DFT results

PBEsol gives Sr2CaPd3Si6 (C2/m) (remark: without LO-TO splitting) a highest zone-center phonon frequency of 340 cm⁻¹.

r2SCAN gives MgCdSe2 (No. 115) (remark: without LO-TO splitting) a highest zone-center phonon frequency of 314 cm⁻¹.

optB88-vdW predicts that CdSe (No. 136) (remark: without LO-TO splitting) has a highest zone-center phonon frequency of 188 cm⁻¹.

r2SCAN predicts that YPd2Ge2 (No. 139) (+0.5% [100] uniaxial strain) (remark: without LO-TO splitting) has a highest zone-center phonon frequency of 260 cm⁻¹.

SevenNet-0+D3(BJ) (machine-learned potential) predicts that InAl3Ga3P4Sb3 (No. 8) (remark: without LO-TO splitting) has a highest zone-center phonon frequency of 419 cm⁻¹.

HSE06+D3 predicts that YSeI (No. 59) (remark: without LO-TO splitting) has a highest zone-center phonon frequency of 202 cm⁻¹.

HSE06+D3(BJ) predicts that CuSiO3 (Pmma) (-1% biaxial strain in the (001) plane) (remark: not the ground state; without LO-TO splitting) has a highest zone-center phonon frequency of 1119 cm⁻¹.

r2SCAN predicts that chalcopyrite MgSiP2 (P = 1.5 GPa) (remark: without LO-TO splitting) has a highest zone-center phonon frequency of 493 cm⁻¹.